Calculated properties

| Formula | Symmetry | Theory | Convex hull distance ΔE_hull [meV/atom] | E_coh [eV per atom] | Crystallographic density Dx [g/cm³] | SOC-corrected formation energy [eV per atom] |
|---|---|---|---|---|---|---|
| NaTl2In3Br6 | C2/m | r2SCAN+rVV10 | 53 | 2.83 | 5.20 | -0.903 |